Formula	Space group	System	Theory	Remark	Result
aqueous conversion of [In(C3H6NO3)(H2O)4]²⁺ (octahedral, singlet, ligand bound by 1 amine N and 1 carboxyl O, protonated at alcohol O) to [In(C3H7NO3)(OH)(H2O)4]²⁺ (octahedral, singlet, ligand bound by 1 carboxyl O, protonated at alcohol O and amine N)	-	balanced by liquid water; ligand, in any protonation state: L-serinate	LC-ωPBE-D3(BJ)/SMD//B3LYP-D4 with no outer waters	not checked against measurements	standard Gibbs energy change at 25 °C 17.5 kJ mol⁻¹
the gas-phase dissociation SiPh(OMe)3 → Si(OMe)3 + Ph	-	-	r2SCAN-D4//ωB97X-D3(BJ)	not checked against measurements	bond dissociation energy (BDE) at 0 K 4.21 eV
association complex formed by AlH(CH3)2 and SiH2Cl2 in the gas phase before they exchange ligands to yield Al(CH3)2Cl and SiH3Cl	-	calculated as a singlet	ωB97X-D3(BJ)	-	entropy relative to the separated reactants at 298 K and 1 bar -151.3 J/(mol K); Hirshfeld charge of the first reactant fragment -0.13 e
gas-phase reaction W(CO)5(SMe2) → W(CO)5 + Me2S	-	-	a collision-limit estimate on ωB97M(2)//PBE0-D3(BJ)	not checked against measurements	log10(k∞,max/s⁻¹) at 200 °C 0.1; log10(k∞,max/s⁻¹) at 300 °C 3.4; log10(k∞,max/s⁻¹) at 400 °C 5.6
clean molybdenum (110) surface	-	reaction Mo(CO)6 → Mo(CO)5* + CO* at a full inhibitor layer of butylphosphonic acid (bound by BuPO3H2 → PC4H10O3* + ½ H2; 5.9 per nm²), supercell area of 1.54 nm²	optB88-vdW//r2SCAN+rVV10	not checked against measurements; a surface atom is drawn up, over an unknown barrier; from a constrained structure, not a true saddle; the inhibitors move aside, over an unknown barrier	ΔETS (vs. separated reactants) 7.04 eV; increase in TS energy caused by the inhibitor, relative to the uninhibited surface, each at its best site 11.36 eV
cubic NiAl	Pm-3m, #221	palladium dopant on a nickel site (PdNi), Δμi ≤ 0 and vacancy E_f ≥ 0 as the only bounds on the rich limits, no limits from other compounds	optB86b-vdW on r2SCAN geometries	not checked against measurements	Pd impurity formation energy in the Ni-rich limit, referenced to bulk Pd -0.18 eV; Pd impurity formation energy in the Al-rich limit, referenced to bulk Pd -1.25 eV
missing O atom near the interface of amorphous Al2O3 with amorphous InGa3Zn2O8	-	1.3 Å into the amorphous Al2O3 from interface 2, total charge 0, reaction: the O vacancy + H2 → 2 H on its cations	HISS + transition-state theory with a kT/h prefactor	one path at one site in one model; not checked against measurements	log10 of the ZPE-corrected forward rate constant in s⁻¹ at 125 °C 9.3; log10 of the ZPE-corrected forward rate constant in s⁻¹ at 400 °C 11.0; decadic logarithm of the ZPVE-corrected rate constant of the reverse reaction in s⁻¹ at 125 °C -11.4; decadic logarithm of the ZPVE-corrected rate constant of the reverse reaction in s⁻¹ at 400 °C -1.3
NH overlayer on RuAl(110) with both Al and Ru exposed	-	A = 1.01 nm²	r2SCAN+rVV10//rev-vdW-DF2	not checked against measurements; the slab's lower magnetic state isn't used	average formation energy per adsorbate at a coverage of 12.8 nm⁻², relative to gas-phase NH3 and H2 -0.18 eV
an isolated pair of neutral H and Ba atoms	-	lowest electronic state found, relative to the separate atoms	scalar-relativistic PBE0	not checked against measurements	interatomic potential at 0.05 Å 10381.8 eV; interatomic potential at 0.07 Å 6478.5 eV; interatomic potential at 0.1 Å 3761.1 eV; interatomic potential at 0.125 Å 2612.4 eV; interatomic potential at 0.15 Å 1919.9 eV; interatomic potential at 0.2 Å 1153.7 eV
Ru(EtCp)2 adsorbed on bare Ru(0001)	-	coverage 0.99 per nm², reacted: split into RuC14H16 (on Ru) and 2 × H (on Ru), 2 C-H bonds opened	vdW-DF2	the same calculation in r2SCAN+rVV10 missed its lab check; other products may be lower	reactive adsorption energy from the gas (negative if exothermic) -0.74 eV
B2H6 on mono-H-terminated Si(100)-(2×1), both dimer atoms carrying one H each	-	0.85 intact molecules per nm²	r2SCAN+rVV10	-	closest nonbonded contact between adsorbate B and surface H 2.88 Å; largest-magnitude change in B-H bond length on adsorption (signed) 0.004 Å
the fcc Cu(111) / hcp Ru(0001) junction	-	listed from the bottom up, matched at 16:13 surface cells, strained by up to 1.9%, each crystal's close-packed rows turned from the last one's by 14°	r2SCAN + Landauer transport	this method missed its lab check; an idealized interface	AR 1.10 fΩ m²; mean reflection coefficient for electrons arriving from the bottom Cu layer 51.7 %; mean electron reflectivity seen from the upper Ru 67.5 %; Landauer conductance per unit cross-sectional area 0.5400 ×10¹⁵ S/m²
atomic I adsorbed on Si-terminated C54-TiSi2(111) precovered with 8.8 Br per nm²	-	A = 1.36 nm²	rev-vdW-DF2	the surface itself rearranges; the layer has a lower arrangement that the search missed; the search may have missed a lower arrangement of the layer; may include a further rebuilding of the surface; the layer is metastable	net Bader charge of the adsorbate -0.36 e; ΔΦ (after minus before adsorption) 0.15 eV; ω_max of the adsorbate (harmonic) 129 cm⁻¹
amorphous In-Zn-O with In:Zn = 5:1	-	In atom (bonded to 5 O and 1 H; to 6 O without the defect; 1.87 Å from the defect) at an O vacancy holding two H (charge 0; as two H on metals; the missing O was bonded to 4 In and 1 Zn; nearest metals Zn at 1.7 Å, In at 2.4 Å, In at 2.6 Å, In at 2.7 Å and In at 2.7 Å)	HSE06 on r2SCAN geometries	such values missed their lab check, which had only other elements; a learned potential made the glass	C_Q (e²qQ/h) of ¹¹⁵In 272 MHz
amorphous InGaZnO4 (a-InGaZnO4)	-	Zn atom (bonded to 4 O; 3.41 Å from the defect) at interstitial H (charge -1; as a hydroxyl; nearest metals Zn at 2.4 Å, Ga at 2.7 Å, In at 2.8 Å, In at 2.9 Å and Zn at 3.3 Å)	LAK on r2SCAN geometries	such values missed their lab check; a learned potential made the glass; metals trap two of the electrons, and in HSE06 such forms are almost never as stable as charge +1; includes a lasting rearrangement of the glass	electric quadrupole interaction constant C_Q(⁶⁷Zn) -15.4 MHz
7-layer WSe2 with AbA BcB CaC AbA BcB CaC AbA stacking	-	anion positions in capital letters, lowest atomic plane first	HSE06 on r2SCAN+rVV10 geometries	not checked against measurements	computed band-gap energy 1.5 eV
alpha-quartz SiO2	P3221, #154	boron-copper pair (B_Si–Cu_i), charge -1, spin 1/2, about C2 symmetry, nucleus: B with 4 O at 1.43 to 1.51 Å, part of the defect, 2.65 Å from the atom with the most spin	r2SCAN on HSE06 geometries	this charge is never the stable one	¹¹B nuclear quadrupole coupling eQV_zz/h -0.91 MHz; net spin within the atom's Voronoi cell 0.000 electrons
a stack of amorphous SiO2 on β-Ga2O3(001)	-	interface 1	DFT (r2SCAN)	one small model of the interface; the same calculation in HSE06 missed its lab check	valence band offset (VBM of β-Ga2O3 less that of amorphous SiO2) 0.21 eV; conduction band offset (CBM of amorphous SiO2 less that of β-Ga2O3) 3.13 eV
non-crystalline In–Ga–Zn oxide with [In]:[Ga]:[Zn] = 2:1:2	-	Ga atom (bonded to 4 O at 1.81 to 1.95 Å), melt-quench model no. 4, without defects	DFT (r2SCAN)	such values missed their lab check; a learned potential made the glass	nuclear quadrupole coupling constant C_Q of ⁷¹Ga 21.4 MHz; EFG tensor asymmetry 0.37
gaseous WCl5(AsH3)⁺	-	singlet, cation of: (arsine)pentachlorotungsten	ωB97X-D3(BJ)	-	largest Cl–W–Cl bond angle 163 deg
Gd,Si-codoped m-Hf0.5Zr0.5O2 (P21/c), 12.5% Gd and 6.25% Si per cation site, compensating V_O on 3.12% of O sites	-	relaxed lattice parameters and positions (zero stress), one Hf13Zr13Gd4Si2O62 SQS, no configurational averaging	DFT (LDA)	not checked against measurements	shortest lattice parameter of the pseudocubic cell 5.168 Å; intermediate axis length of the pseudocubic unit cell 5.169 Å; longest edge of the pseudocubic cell 5.232 Å
non-crystalline GaF3	-	reaction Ga* + F* + Hhfac(g) → Ga(hfac)* + HF(g) at a top Ga atom (originally bonded to 5 F), cell area 1.39 nm²	r2SCAN+rVV10	not checked against measurements; one site of one small amorphous model	reaction energy of ligand uptake -0.75 eV
Ta(HCl)NCl(ads) on nitrogen-terminated ε-TaN(10-11)	-	-	r2SCAN+rVV10//rev-vdW-DF2	the same calculation in rev-vdW-DF2 missed its lab check; some starts fell apart, so it may be short-lived	ΔEf [Ta(s), HCl(g), NH3(g), H2(g) reference] -3.51 eV
zinc-blende GaAs	F-43m, #216	germanium dopant on an arsenic site (GeAs), net charge -1 e	DFT-PBEsol	-	germanium–gallium distance for the 4 closest gallium neighbors 2.41 Å; longitudinal force constant ΦL(Ge–Ga) for the 4 Ga atoms nearest to Ge 7.4 eV/Å²
single gas-phase pair of neutral He and Bi atoms	-	most stable electronic state found within the spin-unrestricted approach	scalar-relativistic r2SCAN	-	⟨S**2⟩ at r = 0.1 Å 0.76; ⟨S**2⟩ at r = 0.125 Å 0.76; ⟨S**2⟩ at r = 0.15 Å 0.76; ⟨S**2⟩ at r = 0.2 Å 0.76; ⟨S**2⟩ at r = 0.25 Å 0.76; ⟨S**2⟩ at r = 0.3 Å 0.76
excess Ca atom in non-crystalline SiO2	-	charge state +1, EF at midgap, averaged over the lowest-energy site of each cell	DD-PBE0 on r2SCAN geometries	not checked against measurements; a learned potential made the glass	E_sol (ref. free Ca atom) -3.05 eV
O interstitial in amorphous In-Ga-O (In:Ga = 1:2)	-	where the defect of charge 0 is a peroxide species, first O coordinated to Ga at 1.95 Å and In at 2.20 Å, second to Ga at 2.02 Å and In at 2.17 Å, EF at the bottom of the conduction band, with respect to 1/2 O2	hybrid DFT (HSE06)	a learned potential made the glass; not checked against measurements, and a related check on crystals missed; a single hole may be bound too weakly; one site in one model	E_f (q = -1) -0.40 eV
monoclinic HfO2	-	erbium dopant on a hafnium site (ErHf)	DD-RSH-CAM	-	nearest-neighbor Er-O distance (charge state +1) 2.16 Å; distance of the Er atom from the lattice site, charge +1 0.19 Å; nearest-neighbor Er-O distance (charge state -1) 2.17 Å; distance of the Er atom from the lattice site, charge -1 0.04 Å
monoclinic HfZrO4	Pc, #7	vacancy-hydrogen pair (V_Zr–H_i), polar orthorhombic phase, Hf and Zr in alternate (001) planes, charge -3, atom: Hf with 7 O at 1.99 to 2.29 Å, 3.4 Å from the defect	PBEsol ΔSCF on r2SCAN geometries	such values missed their lab check, which had only other elements; the frozen core may make Hf's shifts 10 to 20% too large	Hf 4f core-electron binding energy shift (ΔCEBE) relative to the pristine lattice -0.70 eV
amorphous Ga-Zn-O with Ga:Zn = 5:1	-	Ga atom (bonded to 4 O; 3.07 Å from the defect) at interstitial H (charge -1; as H on metal; nearest metals Ga at 1.7 Å, Ga at 2.0 Å, Ga at 2.5 Å, Zn at 2.9 Å and Ga at 3.1 Å)	DFT (r2SCAN)	not checked against measurements; a learned potential made the glass; usually not the lowest form at this charge; without the cell's charged background, about 0.2 eV higher per unit of positive charge; with the core hole its sign may differ	initial-state Ga 1s binding energy relative to the average for gallium in the defect-free film 0.08 eV; ΔEB(Ga 1s, initial state) with respect to the same site in the defect-free cell -0.08 eV
aqueous [B(H2PO4)(OH)2] complex	-	trigonal planar, singlet, ligand bound by 1 phosphoryl O, protonated at phosphoryl O ×2; ligand, in any protonation state: phosphate	B3LYP-D4/C-PCM with no outer waters	-	bond length from B to the ligand's phosphoryl O 1.408 Å; boron–hydroxide bond length 1.357 Å
surface reaction CH2NH2* → CH2NH* + H* on the Si-terminated IrSi(011) surface (axes b < a < c)	-	-	rev-vdW-DF2	this method missed its lab check	activation energy from the adsorbed reactant 0.94 eV